DFT results

r2SCAN gives O diffusion along the Σ7 (21-30)[0001] symmetric tilt grain boundary in hcp Ru (remark: this method missed its lab check) a segregation energy from its most stable site in bulk Ru (negative if bound) of -2.04 eV.